Cr2N (P-31m): theory against experiment

### Formation energy
| source | value | notes |
|---|---|---|
| BEEF-vdW | -0.313 eV/atom | calculated |
| BLYP | -0.322 eV/atom | calculated |
| BEEF-vdW, with its ensemble's spread | -0.313 eV/atom | calculated |
| GGA-PBE | -0.392 eV/atom | calculated |
| LDA | -0.682 eV/atom | calculated |
| GGA-PBEsol | -0.543 eV/atom | calculated |
| PET-OMATPES (a learned potential that was trained on r2SCAN), at its own relaxed structure and not DFT's | -0.428 eV/atom | calculated |
| PBE0 | -0.265 eV/atom | calculated |
| HSE | -0.278 eV/atom | calculated |
| PET-OMat (a learned potential that was trained on PBE), at its own relaxed structure and not DFT's | -0.404 eV/atom | calculated |
| r²SCAN | -0.437 eV/atom | calculated |
| r2SCAN0 | -0.292 eV/atom | calculated |
| r2SCAN+rVV10 | -0.484 eV/atom | calculated |
| rev-vdW-DF2 | -0.501 eV/atom | calculated |
| expt. | -30.5 kcal/mol, or -0.441 eV/atom | formation enthalpy, 298 K |
| expt. | -26.3 kcal/mol, or -0.38 eV/atom | formation enthalpy, 298 K |

### Lattice constant c
| source | value | notes |
|---|---|---|
| r2SCAN+rVV10 | 4.521 Å | calculated |
| vdW-DF2 | 4.594 Å | calculated |
| optB88-vdW | 4.459 Å | calculated |
| GGA-PBEsol | 4.351 Å | calculated |
| PBE+U | 4.789 Å | calculated |
| r²SCAN | 4.534 Å | calculated |
| LDA | 4.319 Å | calculated |
| r2SCAN+D4 | 4.519 Å | calculated |
| r2SCANh | 4.593 Å | calculated |
| GGA-PBE | 4.457 Å | calculated |
| r2SCAN-L | 4.516 Å | calculated |
| SCAN | 4.516 Å | calculated |
| HSE | 4.625 Å | calculated |
| r2SCAN+D3 | 4.515 Å | calculated |
| expt. | 4.438 Å | hexagonal close-packed, N superlattice, Cr-rich end of homogeneity range |
| expt. | 4.472 Å | N sites partially disordered |
| expt. | 4.47 Å | ε, hexagonal |
| expt. | 4.429 Å | - |

### Band gap
| source | value | notes |
|---|---|---|
| r2SCANh | 0.00 eV | calculated |
| PBE+D3 | 0.00 eV | calculated |
| BLYP | 0.00 eV | calculated |
| r²SCAN | 0.00 eV | calculated |
| GGA-PBEsol | 0.00 eV | calculated |
| rVV10 | 0.00 eV | calculated |
| LAK | 0.00 eV | calculated |
| HSE | 0.00 eV | calculated |
| PBE0 | 0.00 eV | calculated |
| r2SCAN+D4 | 0.00 eV | calculated |
| PBE+U | 0.00 eV | calculated |
| vdW-DF3-opt2 | 0.00 eV | calculated |
| GGA-PBE | 0.00 eV | calculated |
| LDA | 0.00 eV | calculated |
| expt. | 0 eV | metallic, no gap |